Cd₂Pb₃ (No. 139) was studied in GGA-PBEsol, where its logarithmically averaged phonon energy ħω_log equals 3.8 meV, its London magnetic penetration depth of the defect-free crystal equals 40 nm, its clean-limit coherence length equals 119 nm, its relative spread of the superconducting gap Δ_k across the Fermi surface equals 30 %, its product λ⟨ω²⟩ of EPC constant and mean square phonon frequency equals 43 meV² and its thermodynamic critical magnetic field at 0 K equals 47 mT.
ZrCuSi2 (P4/nmm) was studied in r²SCAN, where its logarithmically averaged phonon energy ħω_log equals 25.7 meV, its London magnetic penetration depth of the defect-free crystal from r2SCAN equals 54 nm, its ξ_clean (r²SCAN) equals 1747 nm and its twice the first moment of the Eliashberg function α²F(ω) in r2SCAN equals 329 meV².
La2Ir2I (R-3m) was studied in GGA-PBEsol, where its logarithmically averaged phonon energy ħω_log equals 9.1 meV, its London magnetic penetration depth of the defect-free crystal equals 84 nm, its clean-limit coherence length equals 1101 nm and its product λ⟨ω²⟩ of EPC constant and mean square phonon frequency equals 57 meV².
YPdSi3 (I4mm) was studied in GGA-PBEsol, where its logarithmically averaged phonon energy ħω_log equals 15.4 meV, its London magnetic penetration depth of the defect-free crystal equals 50 nm, its clean-limit coherence length equals 138 nm, its relative spread of the superconducting gap Δ_k across the Fermi surface equals 54 % and its product λ⟨ω²⟩ of EPC constant and mean square phonon frequency equals 338 meV².
Within GGA-PBEsol, BaAgSn3 (I4mm) is found to have a logarithmically averaged phonon energy ħω_log of 8.1 meV and a product λ⟨ω²⟩ of EPC constant and mean square phonon frequency of 35 meV².
Within GGA-PBEsol, SrCuSi₃ (No. 107) is found to have a logarithmically averaged phonon energy ħω_log of 21.3 meV and a product λ⟨ω²⟩ of EPC constant and mean square phonon frequency of 239 meV².
Li₂PdSi₂ (No. 141) was studied in GGA-PBEsol, where its logarithmically averaged phonon energy ħω_log equals 21.2 meV, its London magnetic penetration depth of the defect-free crystal equals 41 nm, its clean-limit coherence length equals 1160 nm and its product λ⟨ω²⟩ of EPC constant and mean square phonon frequency equals 328 meV².
Within GGA-PBEsol, LaRh6Si4 (P-6m2) is found to have a logarithmically averaged phonon energy ħω_log of 21.4 meV and a product λ⟨ω²⟩ of EPC constant and mean square phonon frequency of 144 meV².
B2 ScCu (Pm-3m) was studied in GGA-PBEsol, where its logarithmically averaged phonon energy ħω_log equals 10.2 meV, its London magnetic penetration depth of the defect-free crystal equals 45 nm, its clean-limit coherence length equals 1174 nm and its product λ⟨ω²⟩ of EPC constant and mean square phonon frequency equals 109 meV².
Within GGA-PBEsol, Sc₂NH₂ (No. 164) is found to have a logarithmically averaged phonon energy ħω_log of 44.9 meV and a product λ⟨ω²⟩ of EPC constant and mean square phonon frequency of 1220 meV².
Ac₂Rh₃Zn (No. 166) was studied in GGA-PBEsol, where its logarithmically averaged phonon energy ħω_log equals 10.3 meV, its London magnetic penetration depth of the defect-free crystal equals 60 nm, its clean-limit coherence length equals 1572 nm and its product λ⟨ω²⟩ of EPC constant and mean square phonon frequency equals 65 meV².
Within GGA-PBEsol, PtCu₃Be₄ (No. 229) is found to have a logarithmically averaged phonon energy ħω_log of 16.7 meV, a London magnetic penetration depth of the defect-free crystal of 33 nm, a clean-limit coherence length of 276 nm, a relative spread of the superconducting gap Δ_k across the Fermi surface of 25 % and a product λ⟨ω²⟩ of EPC constant and mean square phonon frequency of 478 meV².
Within GGA-PBEsol, LiRu₂Rh₂ (No. 166) is found to have a logarithmically averaged phonon energy ħω_log of 22.5 meV and a product λ⟨ω²⟩ of EPC constant and mean square phonon frequency of 178 meV².
Pt2NbAl (P63/mmc) was studied in GGA-PBEsol, where its logarithmically averaged phonon energy ħω_log equals 14.7 meV, its London magnetic penetration depth of the defect-free crystal equals 118 nm, its clean-limit coherence length equals 126 nm, its relative spread of the superconducting gap Δ_k across the Fermi surface equals 56 % and its product λ⟨ω²⟩ of EPC constant and mean square phonon frequency equals 161 meV².
DyIr3B2 (P6/mmm) was studied in GGA-PBEsol, where its logarithmically averaged phonon energy ħω_log equals 10.5 meV, its London magnetic penetration depth of the defect-free crystal equals 60 nm, its clean-limit coherence length equals 81 nm, its relative spread of the superconducting gap Δ_k across the Fermi surface equals 95 % and its product λ⟨ω²⟩ of EPC constant and mean square phonon frequency equals 407 meV².
CaRu₂P₂ (No. 139) was studied in GGA-PBEsol, where its logarithmically averaged phonon energy ħω_log equals 23.3 meV and its product λ⟨ω²⟩ of EPC constant and mean square phonon frequency equals 213 meV².
AgCdAl₈ (No. 99) was studied in r²SCAN, where its logarithmically averaged phonon energy ħω_log equals 21.2 meV, its London magnetic penetration depth of the defect-free crystal from r2SCAN equals 26 nm, its ξ_clean (r²SCAN) equals 2080 nm and its twice the first moment of the Eliashberg function α²F(ω) in r2SCAN equals 309 meV².
BaAg2Tl (Pmma) was studied in GGA-PBEsol, where its logarithmically averaged phonon energy ħω_log equals 6.5 meV, its London magnetic penetration depth of the defect-free crystal equals 54 nm, its clean-limit coherence length equals 871 nm and its product λ⟨ω²⟩ of EPC constant and mean square phonon frequency equals 33 meV².
Within GGA-PBEsol, SrPt3As (P4mm) is found to have a logarithmically averaged phonon energy ħω_log of 9.0 meV, a London magnetic penetration depth of the defect-free crystal of 60 nm, a clean-limit coherence length of 47 nm, a relative spread of the superconducting gap Δ_k across the Fermi surface of 68 % and a product λ⟨ω²⟩ of EPC constant and mean square phonon frequency of 139 meV².
RbAgPb₃ (No. 107) was studied in GGA-PBEsol, where its logarithmically averaged phonon energy ħω_log equals 5.6 meV, its London magnetic penetration depth of the defect-free crystal equals 59 nm, its clean-limit coherence length equals 583 nm, its relative spread of the superconducting gap Δ_k across the Fermi surface equals 16 % and its product λ⟨ω²⟩ of EPC constant and mean square phonon frequency equals 32 meV².
Within GGA-PBEsol, Li₂TlIn (No. 225) is found to have a logarithmically averaged phonon energy ħω_log of 8.0 meV, a London magnetic penetration depth of the defect-free crystal of 31 nm, a clean-limit coherence length of 503 nm, a relative spread of the superconducting gap Δ_k across the Fermi surface of 26 % and a product λ⟨ω²⟩ of EPC constant and mean square phonon frequency of 157 meV².
Within GGA-PBEsol, Na₂B₃C₃ (No. 189) is found to have a logarithmically averaged phonon energy ħω_log of 50.0 meV, a London magnetic penetration depth of the defect-free crystal of 61 nm, a clean-limit coherence length of 11 nm, a relative spread of the superconducting gap Δ_k across the Fermi surface of 149 % and a product λ⟨ω²⟩ of EPC constant and mean square phonon frequency of 4459 meV².
Within GGA-PBEsol, BaGe₂ (barium digermanide) (No. 164) is found to have a logarithmically averaged phonon energy ħω_log of 13.4 meV and a product λ⟨ω²⟩ of EPC constant and mean square phonon frequency of 50 meV².
Li3Cu (Pm-3m) was studied in GGA-PBEsol, where its logarithmically averaged phonon energy ħω_log equals 15.7 meV, its London magnetic penetration depth of the defect-free crystal equals 38 nm, its clean-limit coherence length equals 1868 nm and its product λ⟨ω²⟩ of EPC constant and mean square phonon frequency equals 248 meV².